* 1T-stannic sulfide, (0001) in-plane biaxial strain of -2.4%: DFT-HSE06 theoretical smallest direct gap 2.739 eV; vs experimental value: unstrained SnS2 (CdI2 type (C6), P-3m1): smallest direct gap = 2.88 eV (direct transition, optical absorption)
* monoclinic AlSbP2Cl2 in P2/m: DFT-PBEsol cell volume per atom 22.0 Å³ per atom
* tungsten(IV) sulfide, 2D form, biaxially strained in plane by +1%: revPBE strain energy Es 2.731 meV per atom, average in-plane stress (tensile positive) 1.661 N/m
* tetragonal indium(II) sulfide in I4/mcm: DFT-PBE formation energy -0.44 eV per atom; vs experimental value: InS (Pnnm): formation enthalpy = -138.1 kJ/mol (298.15 K)
* rhombohedral In2NS in R-3m: PW91 theoretical band gap Eg 0.00 eV
* Zn4S3Se in P3m1, +1.5% biaxial strain in the (11-20) plane, other dimensions held: DFT-PBEsol static dielectric constant ε0 9.7
* orthorhombic Ge3Hf3N8 in Imm2: PET-MAD-S 1.6 (machine-learned potential) (remark: without LO-TO splitting) highest phonon wavenumber at q = 0 (without LO–TO splitting) 888 1/cm
* tetragonal CaCo2Ge2 in I4/mmm, at the lattice parameters of YCo2Ge2: DFT-PBEsol ρ0λ along c 13.05 10⁻¹⁶ Ω m²
* orthorhombic ordered PbZr0.5Ti0.5O3 in Pmm2: DFT-PBE (remark: doubtful) electron band mass 1.15 m_0
* monoclinic ZrVMo2 in P2/m: PET-OMat-S (machine-learned potential) formation energy 0.07 eV per atom
* WMoN2 in Pmm2, -0.5% biaxial strain in the (010) plane: DFT-PBE cell volume per atom 10.2 Å³ per atom
* trigonal Hf2ZrSe6 in P-3m1, (0001) in-plane biaxial strain of +2.4%: PBE+D3(BJ) theoretical band gap Eg 0.23 eV
* Y2Sc2InN5 in R3m: SevenNet-l3i5 (machine-learned potential) (remark: without LO-TO splitting) highest phonon wavenumber at q = 0 (without LO–TO splitting) 590 1/cm
* AlBN2 in P3m1: DFT-PBEsol cell volume per atom 8.2 Å³ per atom
* ScFeBC in P4mm: DFT (LDA) theoretical band gap Eg 0.00 eV
* orthorhombic PrMn2C2 in Fddd: DFT-PBE formation energy -0.18 eV per atom